Calculated properties

| compound | symmetry | system | theory | D(E) averaged from about 0.2 eV below to about 0.2 eV above E<sub>F</sub> [states/eV per atom] |
|---|---|---|---|---|
| HfTa<sub>2</sub>Al<sub>2</sub> | - | film, in (100) orientation,, ~11 Å thick, indexed on the ordered crystal's axes, outermost Al replaced by Ga | DFT-PBEsol | 0.921 |
| orthorhombic Hf<sub>2</sub>MoZn<sub>2</sub> | Cmmm | - | DFT (r2SCAN) | 0.722 |